Simulation summary

* amorphous HfO2 surface with 6.7 OH groups per nm² after tetrakis(dimethylamido)molybdenum reacts with O-H* to form O-Mo(NMe2)3* and release dimethylamine, reaction Mo(NMe2)3* + H2 → MoH(NMe2)2* + HNMe2, 1.19 nm² supercell, gas pressure 10 Pa: transition-state theory on r2SCAN+rVV10 (remark: not checked against measurements; one patch of a glass that a learned potential made; the precursor's own reaction is doubtful) log10 of the net rate per site in s⁻¹, ignoring competing reactions (150 °C) -4.8, log10 of the net rate per site in s⁻¹, ignoring competing reactions (250 °C) -3.4, log10 of the net rate per site in s⁻¹, ignoring competing reactions (350 °C) -2.4, log10 of the net rate per site in s⁻¹, ignoring competing reactions (450 °C) -1.7